Task: estimate the r²SCAN+rVV10 result for LaCuBi2 [P4/nmm].
Answer: calculated band gap 0.00 eV

Task: estimate the r2SCAN result for Cu5Au5Al2 [C2/m].
Answer: nearest neighbours (Au–Al) 2.60 Å, nearest neighbours (Cu–Au) 2.62 Å and nearest neighbours (Cu–Al) 2.67 Å

Q: What does r2SCAN give for Rb2Mg(H2P2O7)2·2H2O [P-1]?
A: The hole mass (at 13° from b) is 32 m_e and the hole mass (at 5° from a) is 42 m_e.

Q: What does r²SCAN+rVV10 give for C16H6S6 [P2_1/c]?
A: The electrons per atom (filled shells, C 2p) is 3.1, the electrons per atom (filled shells, H 1s) is 0.7, the band centre from the valence band top (filled shells, H 1s) is -7.26 eV, the electrons per atom (filled shells, S 3p) is 3.9 and the band centre from the valence band top (filled shells, S 3p) is -4.38 eV.

Task: estimate the r²SCAN+U shifted to the HSE06 gap result for AgCuCrF6 [C2/c].
Answer: onset of direct absorption at 1 per μm 3.28 eV, calculated onset above band gap 0.05 eV, onset of direct absorption at 10 per μm 3.39 eV, direct absorption at 589 nm 0.00 per μm and efficiency of an ideal solar cell 0.5 μm thick by direct absorption 2.1 %

Task: estimate the r2SCAN result for IrCu2Al4 [Cmmm].
Answer: reflectance (450 nm) 52 %, reflectance (550 nm) 47 %, reflectance (633 nm) 45 % and reflectance (650 nm) 45 %

Q: What does r²SCAN shifted to the HSE06 gap give for Na3Ga(SO4)3 [R-3]?
A: The refractive index at 589 nm (across c) is 1.59 and the refractive index at 589 nm (along c) is 1.57.

Task: estimate the r2SCAN result for RbZn3F9 [P6/mmm].
Answer: colour CIELAB (L*) 63, colour CIELAB (a*) -14, colour CIELAB (b*) 6 and colour CIELAB (C*) 16